Simulation summary

ordered MgSi0.75Ge0.25N2 (P1); DFT-PBEsol; harmonic mean of the directional hole effective masses 1.553 m0; mixing energy relative to MgGeN2 and MgSiN2 in the Pna21 structure 3.448 meV per atom
Cu2SnS3 (Cc), (010) surface, 5.8 Å film; DFT-r2SCAN; E_surf 0.50 J/m2
MoW6 (R-3); MACE-MPA-0 (machine-learned potential); formation energy from the elements 0.00 eV per atom
SnZrTe4 (P2/m), neutral tin antisite on the tellurium site (Sn_Te) (next to 2 Sn and 1 Zr), supercell size: 24 atoms; DFT-r2SCAN; electronic DOS in a window of about ±0.4 eV centered on the Fermi energy 0.351 states/eV per atom
GaAlInYO6 (R3), tin replacing indium (Sn_In), substitution level 1/4; TPSS (remark: doubtful); total magnetization of the cell 0.926 Bohr magnetons
Ti3CN2 (Immm), (001) slab, 4.5 Å thin film; WC; electronic DOS in a window of about ±0.2 eV centered on the Fermi energy 0.321 states/eV per atom
ordered Cd0.5Zn0.5S0.5Se0.5 (Pmm2), neutral zinc antisite on the cadmium site (Zn_Cd), +0.75% biaxial strain in the (100) plane ({100} in the parent tetragonal cell), 32-atom supercell, referenced to the pure elements; r2SCAN+rVV10; formation energy E_f -0.22 eV
rutile-type silicon dioxide, (110) slab, 9.0 Å thin film; HSE06@PBE; ionization potential (IP) 9.13 eV [expt.: SiO2 (amorphous): ionisation energy 9.4 eV]
fcc platinum, silver substitutional (Ag_Pt), substitution level 1/27; DFT-r2SCAN; electronic DOS in a window of about ±0.4 eV centered on the Fermi energy 1.404 states/eV per atom
rutile osmium dioxide, (001) slab, 11.2 Å thin film; MACE-MPA-0 (machine-learned potential); E_surf 1.97 J/m2
Mo2Nb (P-3m1), (0001) slab, 14.0 Å thin film; PW91 (remark: doubtful: it includes the strain energy of another functional's geometry); E_surf 3.03 J/m2
Nb2FeAlBa4O12 (Amm2); DFT-PBE; harmonic mean of the directional hole effective masses 1.414 m0; highest spin moment of any atom 3.938 Bohr magnetons; mixing energy relative to Ba2FeNbO6 and Ba2AlNbO6 in the Pmm2 structure 2.341 meV per atom
ordered Hf0.5Ti0.5Si (P21/m), at a (001) biaxial strain of -0.8%, indices referred to the ordered structure's axes; SCAN (remark: doubtful: the average over energy may be far from the value at the Fermi level itself, and can even change the other way); electronic DOS in a window of about ±0.4 eV centered on the Fermi energy 0.318 states/eV per atom
FeB-type zirconium monosilicide, (001) slab, 7.9 Å thin film; DFT (LDA); electronic DOS in a window of about ±0.2 eV centered on the Fermi energy 0.923 states/eV per atom
ordered Zr0.5Ti0.5SiGe (P2), hafnium replacing zirconium (Hf_Zr) (next to 6 Ge and 4 Si), substitution level 1/4; DFT-PBEsol; energy of substitution 0.19 eV
B2 HgLa, (110) slab, 11.1 Å thin film; DFT-r2SCAN; electronic DOS in a window of about ±0.2 eV centered on the Fermi energy 1.227 states/eV per atom